Simulation summary

DD-PBE0 on HSE06 geometries run on sinoite (Si2N2O), H_i-C_N, charge -1, spin 1/2, about C1 symmetry, nucleus: N with 3 Si at 1.68 to 1.74 Å, 2.27 Å from the atom with the most spin (remark: this charge is never the stable one) finished: isotropic ¹⁴N hyperfine coupling a = 7.76 MHz, axial ¹⁴N hyperfine coupling b (A∥ = a + 2b) = 1.64 MHz, quadrupole coupling eQVzz/h of ¹⁴N = -1.90 MHz, net spin on the atom (in its Voronoi cell) = 0.030 electrons
ωB97M-V/C-PCM//B3LYP-D4 run on H3PO4-assisted aqueous reaction Si(OSiH3)2(NH2)-NHSiH3 + H2O (Si–N cleavage, Si oxynitride cluster model), associative pathway, 3 additional explicit waters, etchant concentration 1 mol/L (remark: this method missed its lab check; the change with temperature is unreliable; probably overstates the barrier, as another protonated group would leave first; ωB97M-V's Si-N barriers are far below those from measured etch rates) finished: log10 of the Eyring rate per bond in s⁻¹ (80 °C, 1 mol/L of etchant) = 5.0, log10 of the Eyring rate per bond in s⁻¹ (160 °C, 1 mol/L of etchant) = 4.9
optB88-vdW//r2SCAN+rVV10 run on clean ruthenium (0001) surface, tricarbonyl(trimethylenemethane)ruthenium adsorbed on a full inhibitor layer of trimethoxy(propyl)silane (bound by Si(nPr)(OMe)3 → SiC6H15O3* + ½ H2; 1.9 per nm²), less one molecule per cell,, 1.57 nm² periodic slab model (remark: not checked against measurements) finished: molecular adsorption energy (negative if bound) = -0.91 eV
r2SCAN ΔSCF on r2SCAN+rVV10 geometries run on adsorbate-free W(110), F atom (bonded to 2 W of the surface; one of 2 alike) of reacted F2 (split into 2 × F (on W)), coverage = 0.88/nm2 (remark: its lab check passed, but had no case like this; other products may be lower) finished: core-level F 1s binding energy (from the Fermi level, calibrated to one measured line) = 684.38 eV
r2SCAN+rVV10 run on originally bare rutile-type SnO2(110) slab with 0.8 O nm⁻² removed and 2 Cl added in place of each, in-plane supercell area: 1.29 nm2 (remark: from a provisional projection; sensitive to the slab's thickness) finished: mean Cl-Sn ICOHP (added Cl bonded to 1 Sn) = -5.59 eV, mean Cl-Sn bond order ICOBI (added Cl bonded to 1 Sn) = 0.75
rev-vdW-DF2 run on SiH3 adsorbate on a C54-type TiSi2(111) slab with Si termination and 3.7 preadsorbed N(CH3)2 per nm², periodic surface cell of 1.36 square nanometres finished: shortest bond from adsorbate Si to surface Si = 2.31 Å, shortest bond from adsorbate Si to surface Ti = 2.77 Å, shortest bond from adsorbate H to surface Ti = 1.91 Å, longest Si-H bond length within the adsorbate = 1.61 Å
HSE06 ΔSCF on r2SCAN+rVV10 geometries run on CH3-terminated amorphous SiO2 (4.1 Si-CH3 nm⁻²), surface O atom (bonded to Si, and to Zr of the adsorbate; 0.5 Å below the adsorbate-free surface's top heavy atom) beside reacted ZrCl4 (split into Cl3Zr (on O) and Cl (on Si)), coverage = 0.69/nm2 (remark: its lab check passed, but had no case like this; one small patch, and a learned potential made the glass; other products may be lower) finished: core-level O 1s binding energy (from the vacuum level of the adsorbate-free surface, calibrated to one measured line) = 536.60 eV, core-level O 1s binding-energy shift (relative to the substrate's own line) = -0.67 eV
ωB97M-V without VV10//ωB97X-D3(BJ) run on gaseous SnClBr2, name: dibromochlorotin (remark: not checked against measurements) finished: mean static electronic polarizability = 15.2 Å³